Calculated properties

Crystal, Method, Remark, hop frequency per pathway for crossing the descending step at 25 °C [s⁻¹], hop frequency per pathway for crossing the descending step at 100 °C [s⁻¹], hop frequency per pathway for crossing the descending step at 250 °C [s⁻¹], hop frequency per pathway for crossing the descending step at 400 °C [s⁻¹]
"a single Cu adatom at a B step (with a triangular microfacet), with Ta in every second site of its edge, of Cu(111)", transition-state theory on PBEsol with r²SCAN+rVV10's prefactor, "the same calculation in r2SCAN+rVV10 missed its lab check on barriers; the adatom is metastable, as it's lower once it enters or rearranges the surface; the added element's arrangement is assumed", 6.2e+07, 5.2e+08, 5.9e+09, 2.3e+10